DFT results

Formula; Case; Functional; Remark; Result
β-Si₃N₄(0001) (6.0 NH₂/nm², 6.0 NH/nm²); "N atom (in a molecule with no bond to the surface; bonded to 2 C and Si; accepting an H bond from N; one of 2 alike) of intact adsorbed SiH2(NEt2)2, surface coverage 0.67 nm⁻²"; HSE06 ΔSCF on r2SCAN+rVV10 geometries; its lab check passed, but had no case like this; "E_B(N 1s) (adsorbate-free surface E_vac = 0, calibrated to one experimental line) 402.74 eV; N 1s binding energy shift relative to the substrate peak 2.31 eV"
monoclinic HfO₂(-111) hydroxylated to 2.3 bridged and 2.3 terminal OH groups/nm²; "N atom (in C7H11NZr; bonded to 2 C and Zr, and to Hf of the surface) of the adsorbed product of the step O-H* + O-Zr(C5H5)(NMe2)2* → (O)2Zr(C5H5)(NMe2)* + HNMe2 (earlier: ZrCp(NMe2)3 binds at O-H and loses NMe2 as HNMe2), surface coverage 0.76 nm⁻²"; HSE06 ΔSCF on r2SCAN+rVV10 geometries; "its lab check passed, but had no case like this; the product may have lower forms"; E_B(N 1s) (adsorbate-free surface E_vac = 0, calibrated to one experimental line) 403.10 eV
bare Ge(100) in the p(2×2) buckled-dimer reconstruction; "N atom (in C4H13N2Si; bonded to 2 C and Si) of the adsorbed product of the step SiH(NMe2)3 → SiH(NMe2)2* + NMe2*, surface coverage 0.78 nm⁻²"; HSE06 ΔSCF on r2SCAN+rVV10 geometries; "its lab check passed, but had no case like this; the product may have lower forms"; E_B(N 1s) (adsorbate-free surface E_vac = 0, calibrated to one experimental line) 403.96 eV
(010) β-Ga₂O₃ hydroxylated to 5.8 bridging and 5.8 terminal OH/nm²; "N atom (in C6H18N3Zr; bonded to 2 C and Zr; one of 2 alike) of the adsorbed product of the step O-H* + Zr(NMe2)4 → O-Zr(NMe2)3* + HNMe2, surface coverage 0.73 nm⁻²"; PBEsol ΔSCF on r2SCAN+rVV10 geometries; "its lab check passed, but had no case like this; the product may have lower forms"; E_B(N 1s) (adsorbate-free surface E_vac = 0, calibrated to one experimental line) 402.26 eV
α-cristobalite SiO₂(101) surface with 4.9 single silanol groups per nm²; "N atom (in C4H13N2O3Si; bonded to 2 C and Si; one of 2 alike) of the adsorbed product of the step O-SiH(NMe2)2* + O3 → O-SiH(NMe2)(NMeCH2-OOOH)* (earlier: SiH(NMe2)3 binds at O-H and loses NMe2 as HNMe2), surface coverage 0.61 nm⁻²"; PBEsol ΔSCF on r2SCAN+rVV10 geometries; "its lab check passed, but had no case like this; the product may have lower forms"; E_B(N 1s) (adsorbate-free surface E_vac = 0, calibrated to one experimental line) 404.73 eV
Al2O3 on Ge(001); "added N atom (bonded to 3 Ge at 1.90 to 1.92 Å; 1.2 Å into the Ge from the interface) at a Ge dangling bond (backed by three Ge) with N in place of the Ge (charge -2; 1.2 Å into the Ge from the interface) in a stack"; PBEsol ΔSCF on HSE06 geometries; "atoms' shifts narrowly missed their lab check; one small model of the interface"; Ge-VBM-referenced N 1s binding energy E_b with single-line calibration to experiment 396.82 eV
hydroxylated monoclinic ZrO2(-111), with 2.3 terminal OH, 2.3 bridging OH and 2.3 H2O per nm²; "N atom (in C9H24HfN3; bonded to 2 C and Hf; one of 2 alike) of the adsorbed product of the step O-H* + Hf(NEtMe)4 → O-Hf(NEtMe)3* + HNEtMe, coverage 0.75 per nm²"; HSE06 ΔSCF on r2SCAN+rVV10 geometries; "its lab check passed, but had no case like this; the product may have lower forms"; E_B(N 1s) (adsorbate-free surface E_vac = 0, calibrated to one experimental line) 402.04 eV
bare InP(110); "N atom (in NH2; bonded to 2 H, and to In of the surface) of the adsorbed product of the step NH3 → NH2* + H* (NH3 dissociates at a bond to H), coverage 0.68 per nm²"; r2SCAN ΔSCF on r2SCAN+rVV10 geometries; "its lab check passed, but had no case like this; the product may have lower forms"; E_B(N 1s) (adsorbate-free surface E_vac = 0, calibrated to one experimental line) 401.53 eV
(111) surface of TiN with a full NH overlayer where the next nitrogen layer would lie; "surface N atom (bonded to 3 Ti, and to Si of the adsorbate; 0.1 Å above the adsorbate-free surface's top heavy atom) beside the adsorbed product of the step N-H* + SiH2(NEt2)2 → N-SiH2(NEt2)* + HNEt2, surface coverage 1.08 nm⁻²"; RPBE ΔSCF on r2SCAN+rVV10 geometries; "its lab check passed, but had no case like this; an idealized termination; the product may have lower forms"; "N 1s core-level binding energy relative to E_F (calibrated against one experimental peak) 396.39 eV; N 1s binding energy shift relative to the substrate peak -0.82 eV"
TiN(001)/a-HfO₂/TiN(001) stack; "N atom (bonded to 6 Ti at 2.08 to 2.11 Å; 3.0 Å from the defect's centre; 2.1 Å into the electrode from the electrode's other outer plane) at O on N's site (4.2 Å into the electrode from the electrode's outer plane) in a stack"; r2SCAN ΔSCF; "atoms' shifts narrowly missed their lab check; one small model of the interface; the stack has a lower, rebuilt form"; "N 1s BE (vs. E_F, calibrated to one measured line) 397.41 eV; N 1s core-electron binding energy (CEBE) minus its mean inside the electrode without the defect 0.28 eV"
clean (111) surface of copper; "N atom (in C2H6N; bonded to 2 C, and to 2 Cu of the surface; one of 2 alike) of the adsorbed product of the step Ti(NMe2)3* → Ti(NMe2)2* + NMe2* (earlier: Ti(NMe2)4 dissociates at its bond to NMe2), surface coverage 1.14 nm⁻²"; PBEsol ΔSCF on r2SCAN+rVV10 geometries; "its lab check passed, but had no case like this; the product may have lower forms"; N 1s core-level binding energy relative to E_F (calibrated against one experimental peak) 397.96 eV
Si₀.₅Ge₀.₅(100)-(2×1) slab whose dimer atoms each carry one Cl; "N atom (bonded to 2 C and Hf; one of 3 alike) of intact adsorbed Hf(NMe2)4, surface coverage 0.82 nm⁻²"; r2SCAN ΔSCF on r2SCAN+rVV10 geometries; "its lab check passed, but had no case like this; one random arrangement of the alloy; at best metastable, as a reacted form is lower"; E_B(N 1s) (adsorbate-free surface E_vac = 0, calibrated to one experimental line) 403.14 eV
clean (0001) surface of cobalt; N atom (bonded to 3 C, and to Co of the surface) of intact adsorbed NMe3, surface coverage 1.19 nm⁻²; r2SCAN ΔSCF on r2SCAN+rVV10 geometries; its lab check passed, but had no case like this; N 1s core-level binding energy relative to E_F (calibrated against one experimental peak) 399.93 eV
bare cubic TaN(100), distorted; N atom (bonded to 2 N, and to Ta of the surface) of intact adsorbed benzotriazole, coverage 0.65 per nm²; PBEsol ΔSCF on r2SCAN+rVV10 geometries; "its lab check passed, but had no case like this; the thin slab distorts; the surface is metastable, as it has a lower form; the slab is probably too thin, so it may be 0.4 eV off"; "N 1s core-level binding energy relative to E_F (calibrated against one experimental peak) 399.31 eV; N 1s binding energy shift relative to the substrate peak 0.68 eV"
bare NiSi (010) substrate (Pnma axes, b < a, c); N atom (bonded to 2 C and Zr) of intact adsorbed ZrCp(NMe2)3, surface coverage 0.44 nm⁻²; r2SCAN ΔSCF on r2SCAN+rVV10 geometries; "its lab check passed, but had no case like this; the thin slab distorts; the surface is metastable, as it has a lower form; partly dissociated, with a bond stretched by over 18%"; N 1s core-level binding energy relative to E_F (calibrated against one experimental peak) 398.02 eV
clean GaN(10-10); "surface N atom (bonded to 3 Ga, and to Ti of the adsorbate; 0.1 Å below the adsorbate-free surface's top heavy atom; one of 2 alike) beside intact adsorbed TiCl4, surface coverage 1.01 nm⁻²"; r2SCAN ΔSCF on r2SCAN+rVV10 geometries; "its lab check passed, but had no case like this; partly dissociated, with a bond stretched by over 18%"; "E_B(N 1s) (adsorbate-free surface E_vac = 0, calibrated to one experimental line) 401.84 eV; N 1s binding energy shift relative to the substrate peak 0.05 eV; initial-state N 1s chemical shift referenced to the substrate signal 0.20 eV; N 1s core-level shift from the substrate line (final-state part only) -0.15 eV"
hydroxylated anatase TiO2(001), with 4.7 terminal OH per nm²; "N atom (in C6H16N2Ti; bonded to 2 C and Ti; one of 2 alike) of the adsorbed product of the step O-H* + O-Ti(NEtMe)3* → (O)2Ti(NEtMe)2* + HNEtMe (earlier: Ti(NEtMe)4 binds at O-H and loses NEtMe as HNEtMe), coverage 0.78 per nm²"; HSE06 ΔSCF on r2SCAN+rVV10 geometries; "its lab check passed, but had no case like this; the real surface's full reconstruction is left out; the product may have lower forms"; E_B(N 1s) (adsorbate-free surface E_vac = 0, calibrated to one experimental line) 403.16 eV
W(001)/Hf₀.₅Zr₀.₅O₂/W(001) heterostructure with Hf₀.₅Zr₀.₅O₂ in the orthorhombic phase; "added N atom (bonded to 1 W at 1.90 Å and 2 Zr at 2.11 Å; 1.8 Å into the orthorhombic Hf0.5Zr0.5O2 from the electrode's outer plane that the polarization points away from) at N on O's site (1.8 Å into the orthorhombic Hf0.5Zr0.5O2 from the electrode's outer plane that the polarization points away from) in a stack"; LAK ΔSCF on r2SCAN geometries; "atoms' shifts narrowly missed their lab check; one small model of the interface; the oxide's binding energies are probably too high"; N 1s BE (vs. E_F, calibrated to one measured line) 396.00 eV
(0001) face of hexagonal-phase La₂O₃ after hydroxylation, with OH at an areal density of 10.0 nm⁻²; N atom (bonded to 2 C, and to La of the surface) of intact adsorbed pyridine, surface coverage 0.83 nm⁻²; r2SCAN ΔSCF on r2SCAN+rVV10 geometries; "its lab check passed, but had no case like this; one of several forms of this termination; the surface is metastable, as it has a lower form; a little less sure, as it converged slowly"; E_B(N 1s) (adsorbate-free surface E_vac = 0, calibrated to one experimental line) 403.72 eV
bare AlN(10-10); "surface N atom (bonded to 2 Al, and to Ti of the adsorbate; 0.3 Å above the adsorbate-free surface's top heavy atom) beside the adsorbed product of the step TiCl4 → TiCl3* + Cl*, coverage 1.08 per nm²"; HSE06 ΔSCF on r2SCAN+rVV10 geometries; "its lab check passed, but had no case like this; the product may have lower forms"; "E_B(N 1s) (adsorbate-free surface E_vac = 0, calibrated to one experimental line) 401.52 eV; N 1s binding energy shift relative to the substrate peak 0.40 eV"